## 4Hb-S2Ta, substitutional Ni impurity at the Ta site (Ni(Ta)) (site 1 of 2), dopant: Ni, 25%
rVV10 results
near-Fermi-level density of states (DOS, window half-width ≈ 0.4 eV): 0.503 states/eV per atom
degree of spin polarisation around EF: -2.44 %
net μ_spin per cell: 0.363 μB
largest single-site spin moment (m_max): 0.088 μB

## AgMg2Pt9 (space group No. 123)
vdW-DF-C09 results
near-Fermi-level density of states (DOS, window half-width ≈ 0.4 eV): 0.793 states/eV per atom

## Zr4Cu6AlGa (space group Fmm2)
r2SCAN-L results
near-Fermi-level density of states (DOS, window half-width ≈ 0.4 eV): 0.641 states/eV per atom

## C8Nb3Si5 (space group No. 156), substitutional Ta impurity at the Nb site (Ta(Nb)) (site 3 of 3), dopant: Ta, 16.7%
r2SCAN+SOC results
near-Fermi-level density of states (DOS, window half-width ≈ 0.4 eV): 0.316 states/eV per atom

## SnGe11 (space group C222), neutral Ge vacancy (site 1 of 5), 24-atom cell
r2SCAN results
near-Fermi-level density of states (DOS, window half-width ≈ 0.4 eV): 0.185 states/eV per atom

## AlAu3Y4 (space group No. 25)
LDA results
near-Fermi-level density of states (DOS, window half-width ≈ 0.4 eV): 0.875 states/eV per atom

## Cu4PtTa (space group No. 216), substitutional Zn impurity at the Cu site (Zn(Cu)), 1 of 16 replaced
PBEsol results
near-Fermi-level density of states (DOS, window half-width ≈ 0.4 eV): 0.415 states/eV per atom

## Co7Ge6Ti4 (space group No. 229), substitutional Sn impurity at the Ge site (Sn(Ge)), 1 of 12 replaced
r2SCAN+rVV10 results
near-Fermi-level density of states (DOS, window half-width ≈ 0.4 eV): 0.740 states/eV per atom

## D88 Si3Zr5, substitutional Bi impurity at the Zr site (Bi(Zr)) (8-fold site), dopant: Bi, 5%
PBEsol results
near-Fermi-level density of states (DOS, window half-width ≈ 0.4 eV): 0.578 states/eV per atom

## Ag3Al8Ir2Ni2Pt (space group No. 38)
SCAN+rVV10 results
near-Fermi-level density of states (DOS, window half-width ≈ 0.4 eV): 0.295 states/eV per atom

## RuAl6 (space group Cmcm), Ag substituting for Al (site 3 of 3), 1 in 24
BEEF-vdW results
near-Fermi-level density of states (DOS, window half-width ≈ 0.4 eV): 0.278 states/eV per atom

## ordered LaIr2Ge1.5Si0.5 (space group No. 21)
vdW-DF-cx results
near-Fermi-level density of states (DOS, window half-width ≈ 0.4 eV): 0.539 states/eV per atom

## Al2Ti (space group No. 194)
r2SCAN results
near-Fermi-level density of states (DOS, window half-width ≈ 0.4 eV): 0.436 states/eV per atom

## CoNi3Cu2Al6 (space group P4mm), Au substituting for Ni (site 2 of 3), 8.33% Au
PBEsol results
near-Fermi-level density of states (DOS, window half-width ≈ 0.4 eV): 0.341 states/eV per atom
degree of spin polarisation around EF: 3.90 %
net μ_spin per cell: 1.495 μB
largest single-site spin moment (m_max): 0.383 μB

## Ta2AlC MAX phase (space group P63/mmc), As substituting for Al, 1 in 8
HSE06 results
near-Fermi-level density of states (DOS, window half-width ≈ 0.4 eV): 0.309 states/eV per atom

## Al4Mo (space group No. 1)
optB88-vdW results
near-Fermi-level density of states (DOS, window half-width ≈ 0.4 eV): 0.363 states/eV per atom

## Ti4C3S (space group P63/mmc)
r2SCAN+rVV10 results
near-Fermi-level density of states (DOS, window half-width ≈ 0.4 eV): 0.270 states/eV per atom

## Hf2MoZn2 (space group No. 65)
N12 results
near-Fermi-level density of states (DOS, window half-width ≈ 0.4 eV): 0.782 states/eV per atom

## AsGa4N3 (space group No. 31)
SG4 results
remark: doubtful
near-Fermi-level density of states (DOS, window half-width ≈ 0.4 eV): 0.120 states/eV per atom

## Ir7V (space group No. 225)
vdW-DF-cx results
near-Fermi-level density of states (DOS, window half-width ≈ 0.4 eV): 0.811 states/eV per atom

## NbPd2 (space group No. 71), substitutional W impurity at the Nb site (W(Nb)), dopant: W, 11.1%
HSE12s results
near-Fermi-level density of states (DOS, window half-width ≈ 0.4 eV): 0.493 states/eV per atom

## La3NPBi (space group P21/m), neutral P vacancy, 24-atom cell
LDA results
near-Fermi-level density of states (DOS, window half-width ≈ 0.4 eV): 0.396 states/eV per atom

## Pd9TeY2 (space group No. 123), substitutional Zr impurity at the Y site (Zr(Y)), 1 of 4 replaced
PBEsol results
near-Fermi-level density of states (DOS, window half-width ≈ 0.4 eV): 0.498 states/eV per atom

## ordered In1.5Ga1.5S4 (space group No. 44), neutral In vacancy (V(In)) (4-fold site), supercell size: 28 atoms
r2SCAN+SOC results
near-Fermi-level density of states (DOS, window half-width ≈ 0.4 eV): 0.108 states/eV per atom